Calculated properties

At the a photovoltaic cell's simulation (drift-diffusion, with HSE06's gap and AMSET on r2SCAN's bands) level, LiAgAl₂Te₄ (space group #7) shows a monochromatic cell efficiency η at 450 nm of 53.8 %, a fill factor under 450 nm laser illumination of 83 %, a J_sc/P_in (450 nm laser) of 317 mA/W and an open-circuit voltage (V_OC) at a laser wavelength of 450 nm of 2.04 V.
At the a photovoltaic cell's simulation (drift-diffusion from r2SCAN+rVV10 and HSE06, with an input set by hand) level, TeS7 (space group P21/c) (light: 450, lifetime: 1, gap: HSE06, bands: semilocal, shift: -0.15) (remark: with an input set by hand) shows a monochromatic cell efficiency η at 450 nm of 47.5 %, an open-circuit voltage (V_OC) at a laser wavelength of 450 nm of 1.80 V, a J_sc/P_in (450 nm laser) of 337 mA/W and a fill factor under 450 nm laser illumination of 78 %.